## wurtzite ZnO (P63mc), N_i center, charge +1, 2 unpaired electrons
DFT-r2SCAN results
remark: rough, as an atom is too loosely held to be harmonic
smallest eigenvalue of the on-site force-constant matrix of N: 1.9 eV/Å²
intermediate principal value of the onsite force-constant tensor Φ_ii of the nitrogen atom: 9.8 eV/Å²
maximum principal value of the onsite force-constant tensor Φ_ii of the nitrogen atom: 57.4 eV/Å²